Crystal & Symmetry & System & Theory & Result \\
\hline
GaBAsSb & P3m1 & - & DFT-PBE & density of electronic states g(E) within roughly 0.2 eV on either side of the Fermi level 0.397 states/eV per atom; average band velocity magnitude at E$_F$ 8.453 10⁵ m/s; C$_{11}$ 121.5 GPa; C$_{12}$ 52.53 GPa; C$_{13}$ 32.15 GPa; C$_{33}$ 88.65 GPa \\
PbSi$_5$N$_8$ & R$\bar{3}$m & - & GFN1-xTB (tight binding) & theoretical direct gap E$_g$,dir 1.901 eV \\
WTi$_2$VO$_8$ & C222 & +1.2% axial strain in the [010] direction & DFT-PBE & density of electronic states g(E) within roughly 0.4 eV on either side of the Fermi level 0.483 states/eV per atom; spin polarization near E$_F$ 50.10 %; max. atomic spin moment m$_s$ 1.732 μB \\
Nb2O5 & Pbam & - & DFT-PBE & E − E(I4/mmm) -63.48 meV/atom \\
AgCoMnO$_4$ & Pnma & - & DFT (r2SCAN) & theoretical band gap on the k-point mesh, which may exceed the true gap (0 if below 0.1 eV) 0.47 eV \\
ScInC$_3$N$_6$ & R3c & - & MACE-MPA-0 (machine-learned potential) & mean atomic volume 14.2 Å³ per atom \\
MgCdCr4Se8 & F-43m & spins ferromagnetic & DFT-PBEsol & net spin moment 0.86 μ_B/atom \\
HfSSe & - & two-dimensional (2D) nanosheet, biaxially strained in plane by +0.8% & PET-OMat-S (machine-learned potential) & E$_{strain}$ 1.464 meV/atom; mean in-plane 2D stress (positive = tensile) 0.709 N/m \\
Tl$_2$BiSbSe$_4$ & C2/m & under biaxial strain of +2% in the (010) plane, other dimensions fixed & DFT-PBEsol & E$_{strain}$ 6.546 meV/atom; mean in-plane stress σ$_∥$ (positive = tensile) 1.811 GPa \\
PbSi7C8 & Pm & - & DFT (LDA) & direction-averaged hole mass m$_h$ (harmonic mean) 0.617 m₀ \\
Ga8SeS7 & P3m1 & at 0.5 GPa & PBE+D3(BJ) & theoretical direct gap E$_g$,dir 1.442 eV \\
Rb$_2$AuAlF$_6$ & Fm$\bar{3}$m & - & revPBE+D3(BJ) & E$_f$ -2.54 eV atom⁻¹ \\
BaCaMgTeO$_6$ & F$\bar{4}$3m & - & DFT-PBEsol & mean atomic volume 12.6 Å³ per atom \\
InAlAsSb & Pmm2 & - & DFT-PBEsol & mean atomic volume 22.6 Å³ per atom \\
PbGeS$_2$ & Pmc2$_1$ & - & rev-vdW-DF2 & a-axis lattice constant 3.928 Å; lattice constant b 4.273 Å; c lattice constant 11.13 Å; density 6.115 g/cm^3; mean NN distance 2.511 Å \\
cubic indium(III) nitride & - & - & r2SCAN+D4 & Voigt–Reuss–Hill shear modulus 55.11 GPa; E$_{VRH}$ 146.3 GPa; C$_{11}$ 179.5 GPa; C$_{12}$ 122.5 GPa; C$_{44}$ 85.53 GPa; Poisson's ratio (Voigt–Reuss–Hill average) 0.328 \\